Computed values

Calculations on Hf on Y's site next to N on O's site in cubic Y2O3 (Ia-3) (charge -1, spin 1/2, on the Y site with 6 O at a mean 2.28 Å, about C1 symmetry, nucleus: O with 4 Y at 2.21 to 2.28 Å, 4.15 Å from the atom with the most spin) with HSE06 yield a Fermi contact hyperfine coupling a_iso of ¹⁷O of -15.0 MHz, an anisotropic part b of the ¹⁷O hyperfine interaction (A∥ = a_iso + 2b) of -3.31 MHz, a quadrupolar coupling constant χ of oxygen-17 of -0.85 MHz, a nuclear quadrupole coupling asymmetry η of 0.88, a Voronoi atomic spin population ρ of 0.065 electrons and a Ns↑ − Ns↓ in the atom's PAW sphere of 0.002 electrons. With rev-vdW-DF2//r2SCAN+rVV10, we obtain for the reaction Cr(hfac)* + F* + Hhfac(g) → Cr(hfac)2* + HF(g) at a top Cr atom (originally bonded to 5 F) on 5-fold site on the CrF3(01-12) surface (surface area of 1.27 nm² per cell) (remark: not checked against measurements; a state may be metastable; its electronic state is in doubt) a reaction energy of ligand uptake of 0.45 eV. With HSE06, we obtain for the Ga_Si defect near the interface of SiO2 with the polar faces of Al0.25Ga0.75N (amorphous SiO2 on Al0.25Ga0.75N(000-1) (N face), interface no. 2, 5.8 Å from the interface into the SiO2, site with 4 O nearest neighbours) (remark: one site in one model) a net magnetic moment (spin only) in charge state +2 of 1 μB, a shortest bond distance from the Ga atom, to a neighbouring O, charge state +2 of 1.744 Å, a Q(Ga) from IAO analysis, charge state +2 of 1.27 e and a peak single-atom spin from Hirshfeld population analysis, on O, in the +2 charge state of 0.51 μB. With r2SCAN+rVV10, we obtain for B1-phase Al0.75Sc0.25N with Zn occupying 4.17% and Si occupying 4.17% of cation sites (cell and ions relaxed to zero stress, single Al32Sc12Si2Zn2N48 SQS cell) a cell volume divided by the number of cation sites of 18.17 Å3. With r²SCAN, we obtain for interstitial oxygen atom at a 30° Shockley partial dislocation in C (Fd-3m) (Burgers vector 1/6⟨112⟩, line along ⟨110⟩, glide plane (111), core structure: glide set, with its core atoms paired along the line, one defect per 10.1 Å of line) (remark: this method missed its lab check in Si) a segregation energy to the dislocation with EF at VBM + 0.07 eV, sign chosen so that positive means attraction of 5.00 eV and a segregation energy to the dislocation with EF at VBM + 4.16 eV, sign chosen so that positive means attraction of 5.00 eV. With r2SCAN+rVV10, we obtain for the etch step CF4(g) → CF3 (on 1 Mg and 1 O) + F (on 1 Mg), with the surface's Mg-O parted (CF4 breaking its C-F bond) on bare MgO(100) (1.41 nm² cell) a fluorine–carbon separation in the transition state for the bond that breaks of 1.51 Å and a TS imag. freq. (lower limit) of 324 cm⁻¹. With r2SCAN+rVV10, we obtain for the ligand transfer O* + TiF4 → O-TiF3* + F*, which hands F to a top Sn atom (originally bonded to 5 O) on clean rutile SnO2(110) surface (surface area of 1.29 nm² per cell) (remark: not checked against measurements; sensitive to the slab's thickness) an adsorption energy of the unreacted molecule (negative = exothermic) of -2.21 eV and a reaction energy from the separated reactants to the product of -2.15 eV. With DD-r2SCAN, we obtain for F_O in zircon (ZrSiO4) (spin magnetic moments of 1 and 0 μB in charge states 0 and -1, respectively, metastable in charge state 0) (remark: one charge is never the lowest (negative U); such values missed their lab check) a lattice relaxation energy in charge state 0, starting from the relaxed structure of charge state -1 of 1.92 eV, a Huang–Rhys factor S for relaxation in charge state 0 from the geometry of charge state -1 of 37, a ħΩ (charge 0, 0/-1 configuration coordinate) of 47 meV, a lattice relaxation energy in charge state -1, starting from the relaxed structure of charge state 0 of 1.81 eV, a Huang–Rhys factor S for relaxation in charge state -1 from the geometry of charge state 0 of 28 and a ħΩ (charge -1, 0/-1 configuration coordinate) of 61 meV. Calculations on the Si_Sb–V_Sb center in GaSb (charge +2, Cs symmetry, local vibrational mode: the 3rd highest of 3, mainly a stretch of Ga-Si) with HSE06 at r2SCAN's lattice yield an ω_harm (64-site cell, 1 k-point) of 323 cm⁻¹. Calculations on the aqueous cleavage of the Si-N bond of SiF3-N(SiH3)2 (a cluster model of silicon nitride) by water (4 further explicit waters, in pure water, associative path) with r2SCAN-D4/SMD//B3LYP-D4 (remark: this method missed its lab check; the change with temperature is unreliable; ωB97M-V's Si-N barriers are far below those from measured etch rates) yield a per-bond log10 TST rate (rate in s⁻¹) in water alone at T = 80 °C of 6.9 and a per-bond log10 TST rate (rate in s⁻¹) in water alone at T = 160 °C of 6.4. Calculations on a Zr atom (bonded to 4 Cl, and to 5 Cu of the surface) of intact adsorbed ZrCl4 on bare (100)-oriented copper surface (areal coverage of 0.99 per square nanometer) with r2SCAN ΔSCF on r2SCAN+rVV10 geometries (remark: not checked against measurements; less sure for a transition metal in a compound) yield a XPS chemical shift of Zr 3d5/2 vs. Zr bonded to 4 Cl in ZrCl4(g) (adsorbate-free surface work function added) of -4.21 eV, a Zr 3d5/2 binding-energy shift excluding final-state relaxation, with the pre-adsorption surface work function added (reference: Zr bonded to 4 Cl in gas-phase ZrCl4) of -0.78 eV and a final-state (FS) term of the Zr 3d5/2 CLS (ref. Zr bound to 4 Cl in ZrCl4 gas, adsorbate-free surface WF added) of -3.43 eV. Calculations on a Ti atom (bonded to 5 N at 2.04 to 2.13 Å and 1 O at 2.24 Å; bonded to the added O; 2.3 Å into the electrode from the electrode's outer plane that the polarization points away from) at O on N's site (3.5 Å into the electrode from the electrode's outer plane that the polarization points towards) in a stack of orthorhombic Hf0.5Zr0.5O2 sandwiched between two TiN(111) electrodes with PBEsol ΔSCF on r2SCAN geometries (remark: atoms' shifts narrowly missed their lab check; one small model of the interface; the stack's own moments are left out) yield a Ti 2p BE shift vs. the same atom without the defect of -0.07 eV, a contribution of initial-state effects to the titanium 2p XPS shift compared with the same atom without the defect of -0.04 eV and a final-state contribution to the Ti 2p core-level shift relative to the same atom without the defect of -0.03 eV.